Simulation summary

HSE06-D3(BJ)//r2SCAN+rVV10 gives the reaction O-H* + Al(acac)3 → O-Al(acac)2* + Hacac (first ligand exchange) on OH-terminated α-cristobalite SiO2(101) with 4.9 OH nm⁻² as single silanols (periodic cell with a 1.63 nm² cross section) (remark: not checked against measurements) an adsorption energy before reaction (negative if bound) of -1.53 eV, a reaction energy (from the separated reactants to the separated products) of -0.80 eV, a reaction energy (from the separated reactants to the adsorbed products, before desorption) of -1.43 eV and a desorption energy of the gaseous product of 0.62 eV. r2SCAN+rVV10 predicts that the reaction AsH3(g) + Cl* → AsH2* + HCl(g) (exchange with a surface group; the molecule's H atom bonds to the surface group's Cl atom, and the rest of the molecule stays on the surface) at a surface In atom on otherwise bare InP(110) (neighbouring P site occupied by H, cell area 1.47 nm²) (remark: not checked against measurements) has an adsorption energy before reaction (negative if bound) of -0.87 eV, a reaction energy (from the separated reactants to the separated products) of 0.78 eV, a reaction energy (from the separated reactants to the adsorbed products, before desorption) of 0.35 eV and a desorption energy of the gaseous product of 0.43 eV. HSE06-D3(BJ)//r2SCAN+rVV10 predicts that the reaction P(SiH3)3(g) + Cl* → P(SiH3)2* + SiH3Cl(g) (exchange with a surface group; the two bonds swap partners) at a surface Ge atom on (111) face of germanium capped with chlorine atoms (1.25 nm² slab cell) (remark: not checked against measurements) has an adsorption energy before reaction (negative if bound) of -0.43 eV, a reaction energy (from the separated reactants to the separated products) of -0.14 eV, a reaction energy (from the separated reactants to the adsorbed products, before desorption) of -0.43 eV and a desorption energy of the gaseous product of 0.29 eV. HSE06-D3(BJ)//r2SCAN+rVV10 with a ωB97M-V cluster correction gives the reaction GeH3SiH3(g) → GeH2SiH3* + H* (dissociative adsorption) at the two atoms of one dimer (bare Si and bare Si) on (001)-oriented Si with an otherwise Cl-saturated 2×1 surface reconstruction (periodic cell with a 2.36 nm² cross section) (remark: not checked against measurements) an adsorption energy before reaction (negative if bound) of -0.85 eV and a reaction energy (from the separated reactants to the product) of -2.69 eV. RPBE//r2SCAN+rVV10 predicts that the etch step (*N)2(*NH)SiCl + HF(g) → (*N)2SiClF + *NH2 (HF breaking the Si-N back bond (to *NH)) on (0001)-oriented β-Si3N4 capped with Cl and NH at respective areal densities of 6.0 and 6.0 per nm² (periodic slab with a lateral area of 1.50 nm²) (remark: not checked against measurements) has an adsorption energy before reaction (negative if bound) of 0.00 eV. rev-vdW-DF2//r2SCAN+rVV10 predicts that the reaction Ga(C2H5)3(g) → Ga(C2H5)2* + C2H5* (dissociative adsorption; Ga(C2H5)2 goes to the As atom and C2H5 to the Ga atom) at the two atoms of one dimer (bare Ga and bare As) on clean GaAs(001)-c(4×4)α (the dimer is the middle one of its block, 1.28 nm² cell) (remark: not checked against measurements) has an adsorption energy before reaction (negative if bound) of -0.70 eV and a reaction energy (from the separated reactants to the product) of -1.37 eV. r2SCAN+rVV10 predicts that the etch step (*Ge)(*Si)(*SiH)GeH + HF(g) → (*Ge)(*Si)GeHF + *SiH2 (HF breaking the Ge-Si dimer bond) on (2×1)-reconstructed Si0.5Ge0.5(100) surface with each dimer atom terminated by one hydrogen atom (reactive Ge (initial bond lengths to H, Si, Si, Ge of 1.54, 2.40, 2.46, 2.44 Å), scission of the 2.46 Å bond, 1.22 nm² supercell) (remark: not checked against measurements; one random arrangement of the alloy) has an adsorption energy before reaction (negative if bound) of -0.24 eV and a reaction energy (from the separated reactants to the product) of -0.48 eV. HSE06-D3(BJ)//r2SCAN+rVV10 predicts that the reaction TiCl4 → TiCl3* + Cl* (dissociative adsorption) on bare (101) surface of anatase TiO2 (periodic cell with a 1.16 nm² cross section) (remark: not checked against measurements) has an adsorption energy before reaction (negative if bound) of -2.03 eV and a reaction energy (from the separated reactants to the product) of -1.93 eV. RPBE//r2SCAN+rVV10 predicts that the reaction O-H* + Sb(NMe2)3 → O-Sb(NMe2)2* + HNMe2 (first ligand exchange) on hydroxylated α-Al2O3(0001) surface (15.3 bridging OH nm⁻²) (1.37 nm² slab cell) (remark: not checked against measurements) has an adsorption energy before reaction (negative if bound) of 0.51 eV, a reaction energy (from the separated reactants to the separated products) of 0.18 eV, a reaction energy (from the separated reactants to the separated products, at the best site found) of 0.02 eV and a reaction energy (from the separated reactants to the adsorbed products, before desorption) of 1.27 eV.